Relaxed structures from a DFT study of these cases:
- a 2-atom Rh cluster on α-cristobalite SiO2(101) with 4.9 NH2 per nm²
- a single Rh adatom on α-cristobalite SiO2(101) with 4.9 NH2 per nm²
- a 3-atom Rh cluster on α-cristobalite SiO2(101) with 4.9 NH2 per nm²
- a 4-atom Rh cluster on α-cristobalite SiO2(101) with 4.9 NH2 per nm²
- a 5-atom Rh cluster on α-cristobalite SiO2(101) with 4.9 NH2 per nm²
- a 6-atom Rh cluster on α-cristobalite SiO2(101) with 4.9 NH2 per nm²

They can include metastable forms and reference structures, such as a clean host or a free molecule. Learned potentials proposed many of the starting structures, and made any amorphous part.

A slab (H24N8O56Rh3Si32, net moment 1 μB), relaxed in r2SCAN+rVV10 with the first 40 atoms held:
123
Lattice="12.8567 0 0 -2.0524 12.6918 0 0 0 27.6" pbc="T T F"
H 7.08 2.814 2
H 3.353 5.987 2
H -0.375 9.16 2
H 8.755 12.333 2
H 1.73 0.184 2.474
H 10.859 3.357 2.474
H 7.132 6.53 2.474
H 3.405 9.703 2.474
O 5.86 1.102 3.332
O 2.133 4.275 3.332
O 11.262 7.448 3.332
O 7.535 10.621 3.332
Si 6.589 2.542 3.355
Si 2.862 5.715 3.355
Si -0.866 8.888 3.355
Si 8.264 12.061 3.355
Si 2.254 0.294 3.843
O 9.267 0.518 3.774
Si 11.383 3.467 3.843
O 5.539 3.691 3.774
Si 7.656 6.64 3.843
O 1.812 6.864 3.774
Si 3.929 9.813 3.843
O 10.941 10.037 3.774
O 0 2.816 3.898
O 9.129 5.989 3.898
O 5.402 9.162 3.898
O 1.675 12.335 3.898
Si 5.232 0.017 4.345
O 2.383 1.84 4.29
Si 1.505 3.19 4.345
O 11.512 5.013 4.29
Si 10.634 6.363 4.345
O 7.785 8.186 4.29
Si 6.907 9.536 4.345
O 4.058 11.359 4.29
O 7.806 2.578 4.414
O 4.078 5.75 4.414
O 0.351 8.923 4.414
O 9.48 12.096 4.414
Si 9.1 1.72 4.843
Si 5.38 4.894 4.846
Si 1.651 8.067 4.849
Si 10.775 11.236 4.846
O 10.41 2.668 4.869
O 6.681 5.85 4.864
O 2.953 9.023 4.865
O -0.776 12.191 4.868
O 5.254 0.65 5.836
O 10.701 7.021 5.815
O 6.977 10.188 5.816
O 1.489 3.768 5.853
O 8.858 1.139 6.329
O 5.204 4.319 6.344
O 10.564 10.632 6.33
O 1.483 7.492 6.35
Si 4.744 0.371 7.34
O 9.452 5.282 7.288
Si 10.156 6.732 7.303
O 5.668 8.497 7.306
Si 6.435 9.917 7.305
Si 1.058 3.552 7.397
O 1.917 11.646 7.351
O 0.361 2.102 7.567
O 11.019 0.618 7.722
O 9.085 7.87 7.703
O 5.401 11.087 7.701
Si 9.541 1.271 7.784
O 3.718 1.529 7.814
O 7.359 3.849 7.831
Si 5.888 4.496 7.802
O 0.014 4.728 7.789
Si 2.124 7.643 7.829
O -0.161 10.113 7.818
Si -1.644 10.749 7.803
O 3.597 6.994 7.898
O 9.698 2.809 8.255
O 2.392 3.703 8.297
Si 8.864 4.198 8.342
O 5.99 6.044 8.251
O 2.246 9.195 8.284
Si 1.319 10.52 8.345
O -1.507 12.298 8.256
O 5.982 0.408 8.378
Si 12.466 0.927 8.383
O 11.385 6.803 8.354
Si 5.108 7.397 8.35
O 7.657 9.94 8.36
Si 3.62 2.798 8.814
Si -0.183 5.954 8.836
Si 8.928 9.04 8.82
Si 5.23 12.243 8.824
O 8.622 0.471 8.853
O 4.955 3.701 8.855
O 1.147 6.872 8.863
O 10.268 9.957 8.852
N 9.018 4.799 9.909
N 5.284 8.037 9.921
N 1.343 11.109 9.957
N 12.147 1.261 10.053
H 5.045 9.012 10.071
Rh 12.114 3.349 10.235
H 8.789 5.749 10.168
H 0.579 11.724 10.212
H 11.319 0.82 10.441
N 8.68 8.369 10.363
N 4.968 11.581 10.37
N 3.439 2.248 10.456
N -0.508 5.425 10.456
H 3.415 1.238 10.556
H 7.71 8.218 10.617
H 0.08 1.144 10.718
H 9.253 4.212 10.695
H 4.975 7.479 10.704
H 1.433 10.401 10.674
H 4.023 11.617 10.726
H 11.51 5.81 10.878
H 4.171 2.608 11.062
H 0.254 5.447 11.138
H 9.207 8.733 11.142
H 5.641 11.741 11.101
Rh 1.487 2.89 11.295
Rh -0.394 3.088 12.675

A slab (H24N8O56Rh3Si32, net moment 3 μB), relaxed in r2SCAN+rVV10 with the first 40 atoms held:
123
Lattice="12.8567 0 0 -2.0524 12.6918 0 0 0 27.6" pbc="T T F"
H 7.08 2.814 2
H 3.353 5.987 2
H -0.375 9.16 2
H 8.755 12.333 2
H 1.73 0.184 2.474
H 10.859 3.357 2.474
H 7.132 6.53 2.474
H 3.405 9.703 2.474
O 5.86 1.102 3.332
O 2.133 4.275 3.332
O 11.262 7.448 3.332
O 7.535 10.621 3.332
Si 6.589 2.542 3.355
Si 2.862 5.715 3.355
Si -0.866 8.888 3.355
Si 8.264 12.061 3.355
Si 2.254 0.294 3.843
O 9.267 0.518 3.774
Si 11.383 3.467 3.843
O 5.539 3.691 3.774
Si 7.656 6.64 3.843
O 1.812 6.864 3.774
Si 3.929 9.813 3.843
O 10.941 10.037 3.774
O 0 2.816 3.898
O 9.129 5.989 3.898
O 5.402 9.162 3.898
O 1.675 12.335 3.898
Si 5.232 0.017 4.345
O 2.383 1.84 4.29
Si 1.505 3.19 4.345
O 11.512 5.013 4.29
Si 10.634 6.363 4.345
O 7.785 8.186 4.29
Si 6.907 9.536 4.345
O 4.058 11.359 4.29
O 7.806 2.578 4.414
O 4.078 5.75 4.414
O 0.351 8.923 4.414
O 9.48 12.096 4.414
Si 5.376 4.894 4.842
Si 1.649 8.069 4.836
Si 10.779 11.236 4.846
Si 9.107 1.718 4.858
O 10.408 2.678 4.866
O 6.68 5.849 4.868
O 2.956 9.018 4.866
O -0.775 12.193 4.867
O 5.27 0.663 5.826
O 1.487 3.831 5.837
O 10.685 7.028 5.814
O 6.929 10.094 5.86
O 5.169 4.299 6.323
O 1.428 7.484 6.318
O 10.579 10.631 6.329
O 8.969 1.128 6.359
Si 4.745 0.322 7.314
O 9.546 5.205 7.276
Si 10.196 6.68 7.305
O 1.969 11.569 7.258
O 0.348 2.055 7.387
Si 1.071 3.5 7.362
Si 6.433 9.824 7.372
O 5.747 8.369 7.513
O 7.394 3.805 7.689
O 3.576 6.947 7.72
O 3.664 1.402 7.814
Si 5.884 4.354 7.769
Si 2.113 7.62 7.771
O 9.1 7.76 7.793
O -0.13 10.085 7.806
Si -1.617 10.72 7.801
O 5.375 10.973 7.76
Si 9.581 1.233 7.858
O 11.068 0.61 7.959
O 0.023 4.596 7.95
O 2.374 3.547 8.303
Si 8.854 4.159 8.298
O 5.923 5.875 8.33
O 11.435 6.752 8.33
O 2.291 9.156 8.252
Si 1.369 10.486 8.293
O -1.5 12.251 8.305
O 5.984 0.348 8.35
Si 12.594 0.959 8.409
O 9.682 2.771 8.356
Si 5.022 7.211 8.386
O 7.697 9.925 8.382
Si 3.616 2.676 8.843
O 5.068 3.381 8.753
O 1.126 6.899 8.812
Si 8.945 8.998 8.828
O 10.305 9.882 8.822
Si 5.217 12.181 8.834
O 8.605 0.408 8.853
Si -0.138 5.918 8.866
N 8.878 4.849 9.861
N 1.464 11.111 9.886
N -0.037 1.558 9.985
H 8.435 5.757 9.956
N 4.853 7.656 10.067
H 0.878 11.917 10.071
H 0.062 2.55 10.17
H 4.687 8.65 10.222
N 8.578 8.371 10.376
N 4.966 11.558 10.4
N 3.416 2.079 10.468
N -0.449 5.545 10.541
H 8.577 4.26 10.626
H 5.67 7.391 10.614
H 1.337 10.437 10.63
H 2.468 1.802 10.709
H 11.582 4.961 10.669
H 4 11.418 10.669
H 12.464 1.074 10.794
H 4.079 1.367 10.766
H 9.316 7.897 10.877
Rh 3.246 6.423 11.015
H 8.094 8.992 11.01
H -0.595 6.392 11.089
H 5.501 11.933 11.167
Rh 3.692 4.076 11.259
Rh 1.442 4.84 11.357

A slab (H24N8O56Rh3Si32, net moment 3 μB), relaxed in r2SCAN+rVV10 with the first 40 atoms held:
123
Lattice="12.8567 0 0 -2.0524 12.6918 0 0 0 27.6" pbc="T T F"
H 7.08 2.814 2
H 3.353 5.987 2
H -0.375 9.16 2
H 8.755 12.333 2
H 1.73 0.184 2.474
H 10.859 3.357 2.474
H 7.132 6.53 2.474
H 3.405 9.703 2.474
O 5.86 1.102 3.332
O 2.133 4.275 3.332
O 11.262 7.448 3.332
O 7.535 10.621 3.332
Si 6.589 2.542 3.355
Si 2.862 5.715 3.355
Si -0.866 8.888 3.355
Si 8.264 12.061 3.355
Si 2.254 0.294 3.843
O 9.267 0.518 3.774
Si 11.383 3.467 3.843
O 5.539 3.691 3.774
Si 7.656 6.64 3.843
O 1.812 6.864 3.774
Si 3.929 9.813 3.843
O 10.941 10.037 3.774
O 0 2.816 3.898
O 9.129 5.989 3.898
O 5.402 9.162 3.898
O 1.675 12.335 3.898
Si 5.232 0.017 4.345
O 2.383 1.84 4.29
Si 1.505 3.19 4.345
O 11.512 5.013 4.29
Si 10.634 6.363 4.345
O 7.785 8.186 4.29
Si 6.907 9.536 4.345
O 4.058 11.359 4.29
O 7.806 2.578 4.414
O 4.078 5.75 4.414
O 0.351 8.923 4.414
O 9.48 12.096 4.414
Si 9.105 1.722 4.849
Si 5.374 4.887 4.843
Si 1.646 8.066 4.847
Si 10.783 11.241 4.847
O 10.408 2.676 4.864
O 6.676 5.848 4.865
O 2.954 9.017 4.866
O -0.773 12.197 4.863
O 5.276 0.685 5.807
O 1.565 3.848 5.813
O 10.672 7.003 5.827
O 6.872 10.104 5.865
O 5.184 4.238 6.309
O 1.413 7.505 6.342
O 10.619 10.673 6.347
O 8.934 1.154 6.353
Si 4.722 0.462 7.297
O 0.216 2.21 7.328
Si 0.993 3.624 7.297
Si 10.118 6.785 7.322
O 9.295 5.398 7.365
Si 6.398 9.968 7.406
O 1.97 11.701 7.356
O 5.572 8.598 7.628
O 3.664 1.622 7.665
O -0.034 4.815 7.652
O 9.127 7.994 7.721
Si 9.565 1.369 7.829
Si 5.809 4.436 7.785
O 3.536 6.99 7.801
Si 2.066 7.651 7.813
Si -1.609 10.88 7.826
O 5.409 11.201 7.77
O 11.019 0.686 7.939
O 7.282 3.791 7.901
O -0.133 10.237 7.926
O 5.949 6.015 8.098
O 9.714 2.93 8.224
O -1.492 12.438 8.24
O 5.961 0.577 8.33
O 2.212 9.196 8.275
O 7.713 10.095 8.348
Si 12.535 1.096 8.367
O 2.203 3.657 8.368
Si 8.776 4.243 8.368
O 11.332 6.803 8.389
Si 5.013 7.302 8.417
Si 1.389 10.588 8.378
Si 3.495 2.776 8.8
Si -0.215 5.939 8.808
Si 8.96 9.174 8.816
Si 5.2 12.423 8.805
O 8.56 0.67 8.893
O 4.82 3.718 8.852
O 1.108 6.877 8.87
O 10.275 10.121 8.864
N -0.126 1.724 9.941
N 8.918 4.808 9.976
N 1.615 11.213 9.951
H -0.339 2.706 10.089
H 1.343 12.176 10.122
H 8.402 5.658 10.227
N 4.886 7.322 10.153
N 3.256 2.069 10.33
N -0.474 5.222 10.329
Rh 6.942 7.66 10.326
N 8.87 8.434 10.395
N 4.897 11.857 10.422
H 2.286 1.928 10.59
H 11.417 5.123 10.62
H 4.508 6.481 10.584
H 9.64 7.793 10.581
H 4.519 8.159 10.623
H 3.918 11.591 10.55
H 12.395 1.175 10.72
H 8.768 4.122 10.705
H 1.371 10.635 10.743
Rh 6.036 10.069 10.866
H 3.8 2.399 11.112
H 0.129 5.451 11.103
H 5.149 12.531 11.137
H 8.785 9.082 11.185
Rh 6.547 8.662 12.624

A slab (H24N8O56Rh3Si32, net moment 3 μB), relaxed in r2SCAN+rVV10 with the first 40 atoms held:
123
Lattice="12.8567 0 0 -2.0524 12.6918 0 0 0 27.6" pbc="T T F"
H 7.08 2.814 2
H 3.353 5.987 2
H -0.375 9.16 2
H 8.755 12.333 2
H 1.73 0.184 2.474
H 10.859 3.357 2.474
H 7.132 6.53 2.474
H 3.405 9.703 2.474
O 5.86 1.102 3.332
O 2.133 4.275 3.332
O 11.262 7.448 3.332
O 7.535 10.621 3.332
Si 6.589 2.542 3.355
Si 2.862 5.715 3.355
Si -0.866 8.888 3.355
Si 8.264 12.061 3.355
Si 2.254 0.294 3.843
O 9.267 0.518 3.774
Si 11.383 3.467 3.843
O 5.539 3.691 3.774
Si 7.656 6.64 3.843
O 1.812 6.864 3.774
Si 3.929 9.813 3.843
O 10.941 10.037 3.774
O 0 2.816 3.898
O 9.129 5.989 3.898
O 5.402 9.162 3.898
O 1.675 12.335 3.898
Si 5.232 0.017 4.345
O 2.383 1.84 4.29
Si 1.505 3.19 4.345
O 11.512 5.013 4.29
Si 10.634 6.363 4.345
O 7.785 8.186 4.29
Si 6.907 9.536 4.345
O 4.058 11.359 4.29
O 7.806 2.578 4.414
O 4.078 5.75 4.414
O 0.351 8.923 4.414
O 9.48 12.096 4.414
Si 9.105 1.722 4.85
Si 5.374 4.887 4.843
Si 1.646 8.066 4.847
Si 10.784 11.241 4.848
O 10.408 2.676 4.864
O 6.676 5.848 4.866
O 2.954 9.017 4.867
O -0.773 12.197 4.864
O 5.275 0.687 5.806
O 1.564 3.849 5.813
O 10.674 7.005 5.826
O 6.873 10.102 5.865
O 5.183 4.239 6.31
O 1.413 7.503 6.342
O 10.62 10.673 6.348
O 8.934 1.156 6.355
Si 4.728 0.451 7.298
O 0.235 2.19 7.321
Si 0.999 3.611 7.299
O 9.311 5.378 7.349
Si 10.123 6.772 7.32
O 1.989 11.683 7.349
Si 6.403 9.958 7.408
O 5.581 8.584 7.622
O 3.662 1.601 7.675
O -0.036 4.792 7.663
O 9.122 7.969 7.728
Si 9.568 1.362 7.832
Si 5.812 4.427 7.785
O 3.54 6.98 7.79
Si 2.069 7.64 7.812
Si -1.604 10.869 7.826
O 5.412 11.187 7.776
O 11.025 0.683 7.929
O 7.288 3.785 7.888
O -0.123 10.234 7.915
O 5.95 6.005 8.109
O 9.714 2.92 8.237
O 5.972 0.573 8.323
O 2.213 9.184 8.282
O 7.722 10.083 8.345
O -1.495 12.423 8.255
Si 12.539 1.088 8.367
O 2.214 3.649 8.363
Si 8.779 4.237 8.363
O 11.34 6.793 8.383
Si 5.013 7.295 8.415
Si 1.396 10.58 8.376
Si 3.5 2.762 8.803
O 4.828 3.699 8.849
Si -0.213 5.925 8.811
Si 8.964 9.157 8.817
Si 5.204 12.413 8.807
O 8.568 0.653 8.893
O 1.114 6.857 8.865
O 10.287 10.093 8.858
N -0.128 1.727 9.937
N 1.619 11.211 9.946
N 8.912 4.823 9.964
H -0.34 2.71 10.079
N 4.875 7.338 10.148
H 1.349 12.176 10.112
H 8.403 5.683 10.197
N 3.258 2.064 10.337
N -0.475 5.222 10.339
Rh 6.936 7.653 10.329
N 8.866 8.426 10.399
N 4.888 11.852 10.423
H 3.909 11.583 10.54
H 2.287 1.921 10.592
H 11.416 5.126 10.628
H 4.471 6.518 10.593
H 9.638 7.792 10.598
H 4.538 8.198 10.605
H 12.389 1.184 10.719
H 8.744 4.151 10.702
H 1.368 10.639 10.74
Rh 6.03 10.071 10.877
H 3.791 2.411 11.119
H 0.127 5.456 11.111
H 5.127 12.532 11.139
H 8.767 9.078 11.185
Rh 6.552 8.652 12.622

A slab (H24N8O56Rh3Si32, net moment 3 μB), relaxed in r2SCAN+rVV10 with the first 40 atoms held:
123
Lattice="12.8567 0 0 -2.0524 12.6918 0 0 0 27.6" pbc="T T F"
H 7.08 2.814 2
H 3.353 5.987 2
H -0.375 9.16 2
H 8.755 12.333 2
H 1.73 0.184 2.474
H 10.859 3.357 2.474
H 7.132 6.53 2.474
H 3.405 9.703 2.474
O 5.86 1.102 3.332
O 2.133 4.275 3.332
O 11.262 7.448 3.332
O 7.535 10.621 3.332
Si 6.589 2.542 3.355
Si 2.862 5.715 3.355
Si -0.866 8.888 3.355
Si 8.264 12.061 3.355
Si 2.254 0.294 3.843
O 9.267 0.518 3.774
Si 11.383 3.467 3.843
O 5.539 3.691 3.774
Si 7.656 6.64 3.843
O 1.812 6.864 3.774
Si 3.929 9.813 3.843
O 10.941 10.037 3.774
O 0 2.816 3.898
O 9.129 5.989 3.898
O 5.402 9.162 3.898
O 1.675 12.335 3.898
Si 5.232 0.017 4.345
O 2.383 1.84 4.29
Si 1.505 3.19 4.345
O 11.512 5.013 4.29
Si 10.634 6.363 4.345
O 7.785 8.186 4.29
Si 6.907 9.536 4.345
O 4.058 11.359 4.29
O 7.806 2.578 4.414
O 4.078 5.75 4.414
O 0.351 8.923 4.414
O 9.48 12.096 4.414
Si 5.368 4.877 4.835
Si 1.656 8.069 4.849
Si 10.777 11.243 4.837
Si 9.103 1.724 4.865
O 10.416 2.667 4.857
O 6.667 5.841 4.854
O 2.954 9.027 4.865
O -0.771 12.189 4.866
O 5.25 0.665 5.826
O 1.576 3.845 5.819
O 6.901 10.129 5.85
O 10.678 6.978 5.853
O 5.103 4.133 6.237
O 10.546 10.672 6.327
O 8.936 1.184 6.378
O 1.511 7.52 6.367
Si 4.654 0.498 7.306
O 0.154 2.236 7.297
Si 0.938 3.641 7.274
O 9.116 5.407 7.267
Si 9.965 6.752 7.292
Si 6.293 10.045 7.338
O 1.775 11.799 7.357
O 5.411 8.705 7.53
O -0.077 4.866 7.57
O 9.1 8.084 7.638
O 5.354 11.319 7.619
O 3.654 1.713 7.68
Si 5.731 4.488 7.685
O 5.76 6.106 7.692
O 7.173 3.84 7.841
Si -1.729 10.932 7.806
Si 9.427 1.516 7.898
Si 1.983 7.764 7.895
O -0.273 10.255 7.944
O 10.896 0.837 8.121
O 3.419 7.111 8.225
O -1.601 12.498 8.165
O 9.529 3.061 8.264
Si 5.021 7.365 8.33
O 2.102 9.324 8.291
O 5.826 0.524 8.413
Si 12.445 1.169 8.373
O 2.081 3.69 8.422
O 7.509 10.042 8.412
Si 1.229 10.681 8.382
O 11.111 6.684 8.497
Si 8.583 4.436 8.564
Si -0.305 5.941 8.741
Si 3.446 2.885 8.775
O 4.683 3.925 8.799
O 0.864 7.051 8.836
Si 8.854 9.222 8.755
Si 5.126 12.406 8.808
O 8.432 0.72 8.912
O 10.124 10.216 8.854
N -0.166 1.822 9.951
Rh 7.834 6.408 9.992
N 5.621 7.459 9.957
N 1.381 11.301 9.971
H 0.976 12.217 10.128
H 0.809 1.79 10.245
H -0.28 4.114 10.236
Rh 10.217 5.329 10.215
N 3.201 2.156 10.319
N -0.427 5.126 10.266
N 8.599 8.518 10.317
N 4.931 11.62 10.313
H 5.571 8.37 10.4
H 3.975 11.373 10.542
H 4.003 1.621 10.633
H 5.242 6.764 10.592
H 12.13 1.38 10.669
H 1.111 10.688 10.728
H 9.437 8.24 10.818
Rh 7.947 4.17 10.875
H 8.009 9.067 10.931
H 2.975 2.815 11.055
H 0.04 5.53 11.068
H 5.378 12.052 11.108
H 10.376 3.137 11.524
N 9.828 3.983 11.655
H 9.994 4.343 12.59

A slab (H24N8O56Rh3Si32, net moment 3 μB), relaxed in PBEsol with the first 40 atoms held:
123
Lattice="12.8567 0 0 -2.0524 12.6918 0 0 0 27.6" pbc="T T F"
H 7.08 2.814 2
H 3.353 5.987 2
H -0.375 9.16 2
H 8.755 12.333 2
H 1.73 0.184 2.474
H 10.859 3.357 2.474
H 7.132 6.53 2.474
H 3.405 9.703 2.474
O 5.86 1.102 3.332
O 2.133 4.275 3.332
O 11.262 7.448 3.332
O 7.535 10.621 3.332
Si 6.589 2.542 3.355
Si 2.862 5.715 3.355
Si -0.866 8.888 3.355
Si 8.264 12.061 3.355
Si 2.254 0.294 3.843
O 9.267 0.518 3.774
Si 11.383 3.467 3.843
O 5.539 3.691 3.774
Si 7.656 6.64 3.843
O 1.812 6.864 3.774
Si 3.929 9.813 3.843
O 10.941 10.037 3.774
O 0 2.816 3.898
O 9.129 5.989 3.898
O 5.402 9.162 3.898
O 1.675 12.335 3.898
Si 5.232 0.017 4.345
O 2.383 1.84 4.29
Si 1.505 3.19 4.345
O 11.512 5.013 4.29
Si 10.634 6.363 4.345
O 7.785 8.186 4.29
Si 6.907 9.536 4.345
O 4.058 11.359 4.29
O 7.806 2.578 4.414
O 4.078 5.75 4.414
O 0.351 8.923 4.414
O 9.48 12.096 4.414
Si 1.65 8.069 4.846
Si 9.111 1.717 4.874
O 10.414 2.68 4.881
Si 5.379 4.892 4.856
O 6.685 5.852 4.884
O 2.963 9.018 4.883
Si 10.783 11.236 4.859
O -0.769 12.196 4.883
O 5.261 0.67 5.831
O 1.478 3.838 5.839
O 10.693 7.032 5.82
O 6.917 10.062 5.882
O 1.408 7.493 6.337
O 8.989 1.141 6.393
O 5.177 4.302 6.351
O 10.587 10.642 6.355
Si 4.736 0.375 7.337
O 9.557 5.224 7.316
Si 10.207 6.705 7.324
O 1.952 11.616 7.313
O 0.348 2.081 7.436
Si 1.071 3.53 7.377
Si 6.427 9.839 7.411
O 5.721 8.398 7.634
O 7.408 3.826 7.736
O 3.56 6.944 7.725
O 3.664 1.472 7.83
Si 5.888 4.362 7.809
Si 2.104 7.647 7.79
O 9.103 7.796 7.795
Si -1.609 10.744 7.837
O 5.38 11.018 7.761
Si 9.585 1.258 7.909
O 0.016 4.642 7.941
O -0.122 10.095 7.862
O 11.075 0.63 8.047
O 2.384 3.614 8.308
O 2.316 9.185 8.268
Si 1.38 10.513 8.346
O -1.482 12.277 8.346
O 5.989 0.403 8.366
O 9.693 2.797 8.418
Si 8.866 4.191 8.358
O 5.919 5.888 8.379
O 11.441 6.799 8.362
O 7.7 9.956 8.419
Si 12.61 0.99 8.48
Si 4.984 7.204 8.45
O 5.095 3.386 8.818
O 8.602 0.436 8.912
Si 3.603 2.729 8.909
Si -0.134 5.943 8.899
O 1.122 6.954 8.868
Si 8.95 9.018 8.857
O 10.312 9.91 8.871
Si 5.207 12.21 8.86
N 8.91 4.889 9.924
H 8.505 5.829 10.009
N 1.502 11.103 9.96
N 0.027 1.58 10.059
H 0.197 2.582 10.234
N 4.754 7.568 10.158
H 0.914 11.917 10.155
H 4.581 8.566 10.344
N 8.592 8.369 10.407
N 4.909 11.557 10.414
N 3.336 2.005 10.495
N -0.496 5.566 10.575
H 3.913 11.428 10.625
H 2.367 1.694 10.654
H 8.566 4.309 10.69
H 11.501 5 10.664
H 5.573 7.286 10.712
H 1.339 10.402 10.686
H 4.007 1.289 10.796
H 12.459 1.138 10.871
H 9.373 7.973 10.931
Rh 3.169 6.327 10.992
H 8.055 8.977 11.023
H -0.635 6.422 11.128
Rh 3.579 3.98 11.209
H 5.402 11.956 11.209
Rh 1.331 4.773 11.301

A slab (H24N8O56Rh3Si32, net moment 3 μB), relaxed in rev-vdW-DF2 with the first 40 atoms held:
123
Lattice="12.8567 0 0 -2.0524 12.6918 0 0 0 27.6" pbc="T T F"
H 7.08 2.814 2
H 3.353 5.987 2
H -0.375 9.16 2
H 8.755 12.333 2
H 1.73 0.184 2.474
H 10.859 3.357 2.474
H 7.132 6.53 2.474
H 3.405 9.703 2.474
O 5.86 1.102 3.332
O 2.133 4.275 3.332
O 11.262 7.448 3.332
O 7.535 10.621 3.332
Si 6.589 2.542 3.355
Si 2.862 5.715 3.355
Si -0.866 8.888 3.355
Si 8.264 12.061 3.355
Si 2.254 0.294 3.843
O 9.267 0.518 3.774
Si 11.383 3.467 3.843
O 5.539 3.691 3.774
Si 7.656 6.64 3.843
O 1.812 6.864 3.774
Si 3.929 9.813 3.843
O 10.941 10.037 3.774
O 0 2.816 3.898
O 9.129 5.989 3.898
O 5.402 9.162 3.898
O 1.675 12.335 3.898
Si 5.232 0.017 4.345
O 2.383 1.84 4.29
Si 1.505 3.19 4.345
O 11.512 5.013 4.29
Si 10.634 6.363 4.345
O 7.785 8.186 4.29
Si 6.907 9.536 4.345
O 4.058 11.359 4.29
O 7.806 2.578 4.414
O 4.078 5.75 4.414
O 0.351 8.923 4.414
O 9.48 12.096 4.414
Si 9.108 1.714 4.876
O 10.415 2.679 4.892
Si 5.378 4.89 4.86
O 6.688 5.851 4.894
Si 1.65 8.066 4.853
O 2.964 9.019 4.892
Si 10.78 11.233 4.865
O -0.768 12.195 4.893
O 5.266 0.669 5.837
O 1.483 3.836 5.849
O 10.683 7.034 5.825
O 6.93 10.1 5.872
O 5.163 4.285 6.349
O 1.416 7.467 6.34
O 8.962 1.112 6.384
O 10.57 10.618 6.354
Si 4.729 0.338 7.334
O 9.545 5.199 7.305
Si 10.184 6.69 7.325
O 1.956 11.572 7.288
O 0.343 2.05 7.415
Si 1.057 3.51 7.383
Si 6.419 9.831 7.389
O 5.737 8.364 7.535
O 7.404 3.767 7.716
O 3.579 6.9 7.74
O 3.634 1.423 7.826
Si 5.892 4.337 7.801
Si 2.119 7.604 7.796
O 9.066 7.768 7.805
O -0.124 10.042 7.832
Si -1.61 10.703 7.832
O 5.343 10.983 7.765
Si 9.587 1.214 7.892
O 11.075 0.565 7.99
O -0.013 4.604 7.966
O 2.359 3.586 8.345
Si 8.865 4.144 8.34
O 2.327 9.147 8.273
Si 1.377 10.47 8.331
O -1.464 12.241 8.341
O 5.968 0.375 8.388
O 9.717 2.759 8.394
O 5.954 5.866 8.369
O 11.418 6.787 8.369
Si 5.025 7.196 8.422
O 7.678 9.948 8.421
Si 12.603 0.945 8.451
O 5.071 3.374 8.806
O 8.601 0.401 8.904
Si 3.596 2.689 8.888
Si -0.157 5.927 8.904
O 1.127 6.901 8.86
Si 8.925 9.001 8.866
O 10.303 9.878 8.871
Si 5.195 12.18 8.869
N 8.885 4.828 9.917
N 1.468 11.079 9.942
N -0.03 1.538 10.04
H 8.431 5.74 10.018
N 4.844 7.636 10.117
H 0.869 11.884 10.134
H 0.05 2.54 10.231
H 4.675 8.641 10.268
N 8.551 8.362 10.42
N 4.931 11.526 10.432
N 3.378 2.055 10.511
N -0.479 5.555 10.591
H 2.419 1.759 10.725
H 8.58 4.222 10.679
H 11.543 4.963 10.707
H 5.678 7.38 10.66
H 1.334 10.385 10.679
H 3.95 11.391 10.684
H 12.448 1.044 10.844
H 4.049 1.336 10.809
H 9.305 7.905 10.933
H 8.052 8.989 11.049
H -0.642 6.412 11.135
Rh 3.235 6.414 11.085
H 5.456 11.909 11.213
Rh 3.655 4.046 11.313
Rh 1.397 4.84 11.424
